Simulation summary

LAK on r²SCAN geometries run on amorphous InGaZnO4 (cooled at 270 K/ps), O atom (bonded to 3 In; to 3 In and 1 Ga without the defect; 2.08 Å from the defect) at an O vacancy (charge +2; the missing O was bonded to 3 In and 1 Ga; nearest metals In at 2.2 Å, In at 2.3 Å, Ga at 2.3 Å, In at 2.7 Å and In at 3.4 Å) (remark: such values missed their lab check; a learned potential made the glass; the structure isn't a minimum in HSE06) finished: electric quadrupole coupling constant C_Q of the O-17 nucleus = 5.70 MHz